Simulation summary

Within r2SCAN, the point defect Ag_Ni in orthorhombic NiSi [Pnma] is found to have a Bader charge on Ag of -0.46 e, a local magnetic moment on Ag of 0.0 Bohr magnetons, a relaxation volume of 9.4 Å3, a d_min(Ag-Si) of 2.41 Å and a d_min(Ag-Ni) of 2.66 Å. An In atom (bonded to 5 O and 1 H; to 5 O without the defect; 2.04 Å from the defect) at interstitial H (charge -1; as H on metal; nearest metals Zn at 1.7 Å, In at 2.0 Å, Zn at 2.4 Å, Zn at 3.1 Å and Ga at 3.3 Å) in amorphous indium gallium zinc oxide with an atomic ratio of In:Ga:Zn = 1:1:4 was studied in LAK on r2SCAN geometries (remark: such values missed their lab check, which had only other elements; a learned potential made the glass; usually not the lowest form at this charge; the sign means little, as η is near 1), where its ¹¹⁵In NQCC (C_Q) equals 128 MHz. the gas-phase reaction SiCl(CH3)3 + HOSiH2OSiH2OH → Si(CH3)3(OSiH2OSiH2OH) + HCl (second reactant: a molecular model of a pair of neighbouring silanols; surface modeled: silica) was studied in transition-state theory with Eckart tunneling on PW6B95-D3(BJ)//ωB97X-D3(BJ) (remark: not checked against measurements; a proton relay through the neighboring OH wasn't searched, and can be far lower), where its log10(k_∞/cm³ molecule⁻¹ s⁻¹) at 100 °C equals -28.4, its log10(k_∞/cm³ molecule⁻¹ s⁻¹) at 200 °C equals -25.9, its log10(k_∞/cm³ molecule⁻¹ s⁻¹) at 300 °C equals -24.2 and its log10(k_∞/cm³ molecule⁻¹ s⁻¹) at 400 °C equals -23.1. Within optB88-vdW//rev-vdW-DF2, loss of one H from AlH2(N(CH3)2)* to form AlH(N(CH3)2)* and H* on Al-terminated Al3Ta(110) (remark: the same calculation in rev-vdW-DF2 missed its lab check; the top lies below the separated reactants or products) is found to have an activation barrier relative to the adsorbed reactant of 0.52 eV and a saddle-point energy with respect to the gaseous reactant of -1.92 eV. Within transition-state theory on ωB97M-V//PBE0-D3(BJ), the gas-phase reaction As(OiPr)3 + H2O → As(OH)(OiPr)2 + iPrOH (remark: not checked against measurements; the barrier from the reactants' complex may be much higher) is found to have a log10(k′/s⁻¹), with k′ the pseudo-first-order rate constant at 100 Pa co-reactant and 200 °C of -9.1, a log10(k′/s⁻¹), with k′ the pseudo-first-order rate constant at 100 Pa co-reactant and 300 °C of -7.2 and a log10(k′/s⁻¹), with k′ the pseudo-first-order rate constant at 100 Pa co-reactant and 400 °C of -5.9. Within LDA, ZrO2 in the polar orthorhombic Pca2_1 structure with Y replacing 12.5% and Ge replacing 6.25% of the cations, charge-balanced by vacancies on 3.12% of the O sites (no applied stress, random alloy modelled by one Zr26Y4Ge2O62 SQS, single-domain, axis convention: 1 the longest axis, 3 parallel to P on the fluorite-referenced branch) (remark: not checked against measurements; the polar phase is strongly distorted) is found to have an e31 of 1.79 C m⁻², an e32 of -0.68 C m⁻², an e15 of 0.18 C m⁻² and an e24 of 0.84 C m⁻². gaseous HCHO (partial pressure 10 Pa in 100 Pa of N2) was studied in unimolecular rate theory on r2SCAN-D4//PBE0-D3(BJ) (remark: the same calculation in ωB97M-V missed its lab check on main-group rates), where its common logarithm of the total one-step unimolecular decomposition rate constant, in s⁻¹, at 100 °C equals -34.7, its common logarithm of the total one-step unimolecular decomposition rate constant, in s⁻¹, at 200 °C equals -25.1, its common logarithm of the total one-step unimolecular decomposition rate constant, in s⁻¹, at 300 °C equals -18.9 and its common logarithm of the total one-step unimolecular decomposition rate constant, in s⁻¹, at 400 °C equals -14.5. Within PW6B95-D3(BJ)//ωB97X-D3(BJ), the gas-phase oxidative addition RhCp + CH3OH → RhH(CH3O)Cp (remark: the same calculation in ωB97M-V missed its lab check on activation energies) is found to have a ΔH‡(298 K) relative to separated reactants on the singlet surface of 9.0 kJ/mol. The reaction Al-O + NH3 → Al-NH2 + H-O of one molecule with one Al-O bond in HfAl2O5 in the amorphous state (one bond chosen as representative, 1.85 Å long, coordination 5 O at the attacked Al and 3 Al at the leaving O, angles to the bond at that O 100° and 131°) was studied in PBE0-D3(BJ) on r2SCAN+rVV10 geometries (remark: barely checked against measurements; a learned potential made the glass; other bonds change too; probably about 0.2 eV too low, to judge by coupled cluster on molecules; the search is unsure in glasses with a metal; includes the molecule's move from another atom, where it may react more easily), where its reaction barrier measured from the molecule's most stable state beside the bond equals 1.75 eV. the dissociation of adsorbed O3 into adsorbed O2 and O on Rh(211) was studied in rev-vdW-DF2 (remark: not checked against measurements), where its reaction energy relative to isolated adsorbed species, without coadsorbate interactions equals -2.81 eV. Within scalar-relativistic r2SCAN, an isolated V⁰–Ag⁰ atom pair (putative electronic ground state) is found to have a highest occupied molecular orbital (HOMO) energy at r = 0.6 Å of -3.03 eV, a highest occupied molecular orbital (HOMO) energy at r = 0.7 Å of -3.92 eV, a highest occupied molecular orbital (HOMO) energy at r = 0.8 Å of -4.07 eV, a highest occupied molecular orbital (HOMO) energy at r = 0.9 Å of -4.23 eV, a highest occupied molecular orbital (HOMO) energy at r = 1 Å of -4.27 eV and a highest occupied molecular orbital (HOMO) energy at r = 1.1 Å of -4.21 eV. Within r2SCAN+rVV10, CH3F adsorbed on bare TiN(100) (coverage 0.86 per nm², intact) (remark: the program warned about an electronic state) is found to have a shortest bond length between an F atom of the adsorbate and an Ti atom of the surface of 2.33 Å, a maximum adsorption-induced C–F bond length change of 0.025 Å and a maximum adsorption-induced C–H bond length change of -0.003 Å. interstitial O at the Σ11 (113)[1-10] symmetric tilt grain boundary in L12 Al3Sc (0.9 solute atoms/nm²) was studied in PBEsol + Landauer transport (remark: the same calculation in r2SCAN missed its lab check on pure metals' clean boundaries; may not be converged), where its solute-induced increase in specific grain boundary resistance equals -0.010 fΩ m², its specific resistance equals 1.71 fΩ m², its electron reflection coefficient R (mean) equals 49.5 % and its G/A (Landauer) equals 0.2901 ×10¹⁵ S/m². Within LDA on r2SCAN+rVV10 geometries, a free-standing (111) slab of monoclinic (P21/c) ZrO2 with 5 cation layers (adsorbate-free (2 × 1) surface unit cell) (remark: not checked against measurements) is found to have an E_surf (mean of both faces) of 1.5 J/m^2, an excess energy over the monoclinic bulk crystal (space group P21/c) of 468.2 meV per cation and a vacuum-level difference ΔE_vac between the two sides (absolute value) of 0.00 eV. GaN (P63mc) with O on 2.78% of the N sites (1.2×10²¹ cm⁻³) (periodic array of neutral dopants, at the undoped r2SCAN lattice, no spin-orbit coupling) was studied in r2SCAN (remark: the same calculation in HSE06 missed its lab check), where its calculated E_g(doped) − E_g(undoped), taken between host-like band edges equals -0.132 eV. A free-standing 1.18 nm thick (001) film of NbAs [I41md] (8 atomic layers, unlike faces with the top one Nb-terminated, with 8.3 Cl atoms/nm² adsorbed in an ordered layer on the top face) was studied in PBEsol on rescaled r2SCAN geometries (remark: not checked against measurements), where its adsorption energy per Cl atom relative to ½ Cl2 (negative = bound, no ZPE) equals -3.32 eV. Within rev-vdW-DF2//r2SCAN+rVV10, the reaction Zr(Me2amd)* + 3 F* → Zr vacancy + ZrF3(Me2amd)(g) (Me2amd = N,N'-dimethylacetamidinate) at a top Zr atom (originally bonded to 6 F) on (100) crystal plane of beta-phase ZrF4, as a surface (1.54 nm² slab cell) (remark: not checked against measurements) is found to have an energy change on desorption of the etch product of 3.08 eV. orthorhombic CaAuIn2 [Cmcm] (relaxed using the r2SCAN functional, a the shortest axis and b the longest) was studied in PBEsol + Boltzmann transport with a constant mean free path (remark: the same calculation in r2SCAN missed its lab check), where its weak-field ordinary Hall coefficient at 295 K with the magnetic field along the a axis equals -1.30 ×10⁻¹⁰ m³/C, its ordinary R_H at 295 K (H ∥ b, low-field limit, negative if electron-like) equals 2.69 ×10⁻¹⁰ m³/C, its low-field ordinary Hall coefficient R_H at 295 K for B ∥ c equals 2.59 ×10⁻¹⁰ m³/C and its low-field ordinary Hall constant at 295 K, averaged over field directions (positive if hole-like) equals 1.33 ×10⁻¹⁰ m³/C. the gas-phase dissociative ionization e⁻ + AlMe2(OAc) → AlMe(OAc)⁺ + CH3 + 2 e⁻ was studied in ωB97M-V//ωB97X-D3(BJ) (remark: not checked against measurements), where its 0 K thermochemical limit for the reaction equals 9.63 eV. Y2Rh3Ge [R-3m] (r2SCAN structure) was studied in HSE06, where its ρ₀λ product along a (constant mean free path approximation) equals 20.8 ×10⁻¹⁶ Ω m², its resistivity–mean free path product for transport along c, constant-λ approximation equals 8.26 ×10⁻¹⁶ Ω m² and its ρλ (constant λ, from direction-averaged σ) equals 13.8 ×10⁻¹⁶ Ω m². An F atom (in HF, which has no bond to the surface; bonded to H) of reacted atomic F (turned into HF (with H from the slab, with no bond to the surface)) on Ru(0001), with a full layer of H in fcc hollows (coverage 0.99 per nm²) was studied in r2SCAN ΔSCF on r2SCAN+rVV10 geometries (remark: not checked against measurements; other products may be lower; a charge-transfer final state, so the main line may lie higher), where its chemical shift of the fluorine 1s binding energy relative to fluorine bonded to hydrogen in HF vapour, corrected by adding the work function of the adsorbate-free surface equals -4.39 eV and its final-state effect on the F 1s core-electron binding energy shift from F bonded to H in gaseous HF, with energy scales aligned by adding the adsorbate-free surface's work function equals -3.60 eV. Within r2SCAN, an In atom (bonded to 5 O; to 6 O without the defect; 2.07 Å from the defect) at an O vacancy (charge 0; the missing O was bonded to 2 In and 2 Zn; nearest metals In at 1.7 Å, Zn at 1.9 Å, In at 2.1 Å, Zn at 2.1 Å and Ga at 3.4 Å) in low-density amorphous InGaZnO4 (5.24 g/cm³) (remark: such values missed their lab check, which had only other elements; a learned potential made the glass) is found to have a ¹¹⁵In NQCC (C_Q) of -201 MHz and an asymmetry parameter η of the electric field gradient tensor of 0.72. Within r2SCAN+rVV10, the perovskite compound SrZrO3 ((111) film, -2% epitaxial strain, P21/c structure) (remark: not checked against measurements) is found to have an O weight at the valence band maximum (VBM) of 0.95, a Zr contribution to the conduction band minimum of 0.83, a Sr contribution to the conduction band minimum of 0.10 and an O contribution to the conduction band minimum of 0.07. Within PBEsol with a finer k-mesh on r2SCAN+rVV10 geometries, tetragonal-phase (P4mm) BaTiO3(001) with SrO-terminated SrRuO3(001) top and bottom contacts shorted together (17 cation layers, TiO2-terminated, -2.2% biaxial strain, cubic perovskite SrRuO3 strained to match the film, abrupt interfaces, single domain) (remark: the same calculation in HSE06 missed its lab check; sensitive to spin; a band edge is near the Fermi level in r2SCAN+rVV10, so carriers may spill into the film) is found to have a Φ_n (P pointing away from the interface) of 1.07 eV, an electron SBH at the interface on the head side of the polarization vector of -0.04 eV, a p-type SBH (polarization away from the interface) of 0.78 eV and a hole injection barrier at the electrode to which the polarization points of 1.89 eV. interstitial O in amorphous In-Ga-Zn oxide (In:Ga:Zn = 3:2:1) (at a site where it rests at charge 0 as a peroxide ion, with O bonded to In at 2.10 Å, In at 2.12 Å, and O bonded to Zn at 2.18 Å, In at 2.21 Å, Fermi level at the conduction band minimum, against ½O2) was studied in HISS (remark: a learned potential made the glass; not checked against measurements, and a related check on crystals missed; a single hole may be bound too weakly; one site in one model; a lower form of another sort isn't counted), where its charged-state formation energy (q = -1) equals -0.01 eV. Within rev-vdW-DF2, an adlayer of atomic Al on Al-terminated NiAl(100) (1.0 nm² cell) (remark: not checked against measurements; lies above a mixture of thinner and denser layers in rev-vdW-DF2) is found to have a mean formation energy per adsorbate at 10.0 per nm², against Al(s) of -0.17 eV. the dissociation of Ta(CH3C(CH2)(CH3)N)* into Ta* and CH3C(CH2)(CH3)N* on Si-terminated TaSi2(10-12) was studied in r2SCAN+rVV10//rev-vdW-DF2 (remark: this method puts whole depositions too far uphill), where its reaction energy relative to isolated adsorbed species, without coadsorbate interactions equals 0.45 eV. missing oxygen atom in amorphous In-Zn oxide with an In-to-Zn atomic ratio of 1:3 (Δμ = 0 relative to ½O2, E_F = CBM, sample 6 with 153 atoms) was studied in HISS (remark: a learned potential made the glass; not checked against measurements; corrected for the glass's own relaxation), where its ΔE_f(min) + ΔE_m(long-range) for charge state +2 equals 4.20 eV. Within CCSD(T)//ωB97X-D3(BJ), the gas-phase dissociative electron attachment e⁻ + TiCl2Br2 → TiClBr2 + Cl⁻ (remark: not checked against measurements; some of this molecule's thresholds have a large triples correction) is found to have a 0 K thermochemical limit for the reaction of 0.47 eV. Within B2GP-PLYP-D3(BJ)//ωB97X-D3(BJ), the gas-phase dissociative ionization e⁻ + SeCl(OiPr) → Se(OiPr)⁺ + Cl + 2 e⁻ (remark: not checked against measurements) is found to have a 0 K thermochemical limit for the reaction of 10.85 eV. Within ωB97M-V/C-PCM//B3LYP-D4, the aqueous InCl2(H2O)-SbH2 + OH⁻ reaction (In–Sb cleavage, InSb cluster model) (3 extra explicit H2O, [etchant] = 1 M, hydrolysis pathway) (remark: this method missed its lab check; includes the metal's uptake of water; the metal may hold too few waters) is found to have a reactant-complex free energy at 25 °C, referenced to the free reactants of -55.3 kJ/mol, a Gibbs energy of the intermediate relative to the separated reactants (with the bond broken and no new group other than water on the metal, 25 °C) of 37.9 kJ/mol, a Gibbs free energy of the second transition state (H transfer) relative to the separated reactants at 25 °C of 53.7 kJ/mol and a Gibbs free energy change from the separated reactants to the product complex at 25 °C of -10.3 kJ/mol. Within RPBE at r2SCAN's lattice, the C_i–C_i center in 4H-SiC [P63mc] (4H polytype, charge 0, Cs symmetry, local vibrational mode: the 3rd highest of 7, mainly a stretch of C-C) is found to have a wave number within the harmonic approximation of 1312 cm-1.